{"compound": "TaWS2Se2", "system": "nanosheet, +1.6% in-plane uniaxial strain perpendicular to the shortest lattice vector, other dimensions fixed", "method": "r²SCAN", "N(E) within ~0.2 eV of EF [states/eV per atom]": 0.383, "total energy per atom referenced to zero strain [meV atom⁻¹]": 2.918, "σ2D (uniaxial, tensile positive) [N/m]": 1.926}
{"compound": "WFe2Al", "space_group": "Fm-3m", "method": "PBE", "remark": "not the ground state", "N(E) within ~0.2 eV of EF [states/eV per atom]": 0.794, "average band velocity magnitude at EF [10⁵ m/s]": 1.831, "spin polarization around the Fermi energy [%]": 89.76, "maximum spin magnetic moment on a single atom [Bohr magnetons]": 0.533}
{"compound": "Zr2HfCN2", "space_group": "I4/mmm, #139", "method": "WC", "N(E) within ~0.2 eV of EF [states/eV per atom]": 0.264}
{"compound": "ScSbSeTe2", "space_group": "R3m, #160", "method": "PBE+D3(BJ)", "remark": "doubtful", "N(E) within ~0.2 eV of EF [states/eV per atom]": 0.021}
{"compound": "AlB3N2Sb2", "space_group": "R3m, #160", "method": "RPBE", "N(E) within ~0.2 eV of EF [states/eV per atom]": 0.105}
{"compound": "ZrTiN2", "space_group": "R-3m, #166", "system": "under biaxial strain of -2.4% in the (0001) plane", "method": "PBE", "N(E) within ~0.2 eV of EF [states/eV per atom]": 0.383, "total energy per atom referenced to zero strain [meV atom⁻¹]": 18.08, "average in-plane stress (tensile positive) [GPa]": -11.29}
{"compound": "FeCo7", "space_group": "P4/mmm, #123", "method": "LDA", "N(E) within ~0.2 eV of EF [states/eV per atom]": 1.258, "spin polarization around the Fermi energy [%]": -48.32, "maximum spin magnetic moment on a single atom [Bohr magnetons]": 2.366}
{"compound": "GaTaSi2", "space_group": "R3m, #160", "system": "under 8 GPa", "method": "PBE", "N(E) within ~0.2 eV of EF [states/eV per atom]": 0.533, "average band velocity magnitude at EF [10⁵ m/s]": 3.977}
{"compound": "yttrium nickel borocarbide", "space_group": "I4/mmm, #139", "method": "vdW-DF-C09", "N(E) within ~0.2 eV of EF [states/eV per atom]": 0.480}
{"compound": "VWN2", "space_group": "Imm2", "system": "+2% biaxial strain in the (010) plane", "method": "PBEsol", "N(E) within ~0.2 eV of EF [states/eV per atom]": 0.529, "average band velocity magnitude at EF [10⁵ m/s]": 3.685, "total energy per atom referenced to zero strain [meV atom⁻¹]": 17.39, "average in-plane stress (tensile positive) [GPa]": 14.61}
{"compound": "L12 Pt3Zn", "method": "PBE", "N(E) within ~0.2 eV of EF [states/eV per atom]": 0.846, "average band velocity magnitude at EF [10⁵ m/s]": 4.504}
{"compound": "TaNb2C3", "space_group": "R32", "system": "+1.5% uniaxial strain along [0001]", "method": "SCAN", "N(E) within ~0.2 eV of EF [states/eV per atom]": 0.764}
{"compound": "LiNi3Cu3Sn", "space_group": "Amm2", "system": "-0.8% biaxial strain in the (100) plane", "method": "PBEsol", "N(E) within ~0.2 eV of EF [states/eV per atom]": 0.478, "total energy per atom referenced to zero strain [meV atom⁻¹]": 1.397, "average in-plane stress (tensile positive) [GPa]": -2.313}
{"compound": "Ag3NiAl4", "space_group": "R3", "system": "on the lattice of Pt3NiAl4", "method": "PW91", "N(E) within ~0.2 eV of EF [states/eV per atom]": 0.227}
{"compound": "Au4GaPb", "space_group": "R3, #146", "system": "under 12 GPa", "method": "PBE+D3(BJ)", "N(E) within ~0.2 eV of EF [states/eV per atom]": 0.292}
{"compound": "CrFeN2", "space_group": "P-4m2, #115", "method": "PBEsol", "N(E) within ~0.2 eV of EF [states/eV per atom]": 0.823, "average band velocity magnitude at EF [10⁵ m/s]": 1.898, "spin polarization around the Fermi energy [%]": 0.94, "maximum spin magnetic moment on a single atom [Bohr magnetons]": 0.844}
{"compound": "WMo", "space_group": "P2/m, #10", "system": "+3% biaxial strain parallel to (001), zero out-of-plane strain", "method": "PBEsol", "N(E) within ~0.2 eV of EF [states/eV per atom]": 0.551, "total energy per atom referenced to zero strain [meV atom⁻¹]": 55.72, "average in-plane stress (tensile positive) [GPa]": 17.94}
{"compound": "FeMo7", "space_group": "Im-3m", "method": "PBE", "N(E) within ~0.2 eV of EF [states/eV per atom]": 0.686, "spin polarization around the Fermi energy [%]": 13.88, "maximum spin magnetic moment on a single atom [Bohr magnetons]": 2.142}
{"compound": "hcp copper", "system": "under biaxial strain of +1.2% in the (11-20) plane", "method": "WC", "N(E) within ~0.2 eV of EF [states/eV per atom]": 0.328, "average band velocity magnitude at EF [10⁵ m/s]": 9.626, "average in-plane stress (tensile positive) [GPa]": 2.870}
{"compound": "TaHg3", "space_group": "Pm-3m", "method": "PBE", "remark": "doubtful", "N(E) within ~0.2 eV of EF [states/eV per atom]": 0.339, "average band velocity magnitude at EF [10⁵ m/s]": 5.960}
{"compound": "MgPtO2", "space_group": "R-3m, #166", "method": "PBE", "N(E) within ~0.2 eV of EF [states/eV per atom]": 0.917, "average band velocity magnitude at EF [10⁵ m/s]": 2.616}
{"compound": "arsenic", "space_group": "Cmce, #64", "system": "+1.5% [001] uniaxial strain", "method": "LDA (VWN)", "N(E) within ~0.2 eV of EF [states/eV per atom]": 0.081}
{"compound": "9R metallic lithium", "space_group": "R-3m, #166", "method": "AM05", "N(E) within ~0.2 eV of EF [states/eV per atom]": 0.495, "average band velocity magnitude at EF [10⁵ m/s]": 7.683}
{"compound": "InGaPSb", "space_group": "R3m, #160", "method": "PBEsol", "N(E) within ~0.2 eV of EF [states/eV per atom]": 0.144}
{"compound": "Pb2Ag2CTe", "space_group": "P-6m2, #187", "method": "LDA", "N(E) within ~0.2 eV of EF [states/eV per atom]": 0.292}
{"compound": "gallium(III) phosphide", "space_group": "P-6m2, #187", "method": "PBE", "N(E) within ~0.2 eV of EF [states/eV per atom]": 0.408, "total-energy difference E − E_R-3m [meV atom⁻¹]": 421.7}
{"compound": "monoclinic Cr3Se4", "space_group": "C2/m, #12", "method": "PBE", "N(E) within ~0.2 eV of EF [states/eV per atom]": 0.329, "spin polarization around the Fermi energy [%]": 78.37, "maximum spin magnetic moment on a single atom [Bohr magnetons]": 3.374, "experimental value": "ordered moment 4 μB (for Cr, 4.2 K, Cr I site)"}
{"compound": "Co3PtSi4", "space_group": "R3", "system": "+2.4% shear strain between [0001] and [1-100]", "method": "RPBE", "N(E) within ~0.2 eV of EF [states/eV per atom]": 0.431}
{"compound": "CoV2RuO6", "space_group": "R3", "system": "+2% biaxial strain in the (0001) plane, other dimensions held", "method": "PBEsol", "N(E) within ~0.2 eV of EF [states/eV per atom]": 0.540, "spin polarization around the Fermi energy [%]": 99.73, "maximum spin magnetic moment on a single atom [Bohr magnetons]": 1.022}
{"compound": "CaY2CrO6", "space_group": "R-3", "method": "LDA", "N(E) within ~0.2 eV of EF [states/eV per atom]": 0.564, "spin polarization around the Fermi energy [%]": 100, "maximum spin magnetic moment on a single atom [Bohr magnetons]": 1.865}
{"compound": "Ni3Au", "space_group": "Imm2, #44", "system": "+1.5% biaxial strain parallel to (010), zero out-of-plane strain", "method": "LDA", "N(E) within ~0.2 eV of EF [states/eV per atom]": 1.804, "average band velocity magnitude at EF [10⁵ m/s]": 1.642, "spin polarization around the Fermi energy [%]": -76.47, "maximum spin magnetic moment on a single atom [Bohr magnetons]": 0.544}
{"compound": "RuCo2NiSi4", "space_group": "R-3m, #166", "system": "-1.2% [11-20] uniaxial strain", "method": "PBEsol", "N(E) within ~0.2 eV of EF [states/eV per atom]": 0.387}